First-principles data

* 3C-silicon carbide [F-43m, No. 216], substitutional O on the C site (OC), 3C polytype, charge +1, spin 1/2, about Td symmetry, nucleus: C with 4 Si at 1.88 to 1.89 Å, 3.59 Å from the atom with the most spin, mean of 6 alike: HSE06 (remark: the cell is far too small for this state) ¹³C hyperfine tensor eigenvalue with the smallest absolute value 17.4 MHz, principal ¹³C hyperfine coupling constant of intermediate magnitude 17.5 MHz, principal ¹³C hyperfine coupling constant of largest magnitude 17.5 MHz, core-polarization contribution to the ¹³C isotropic hyperfine coupling constant 0.57 MHz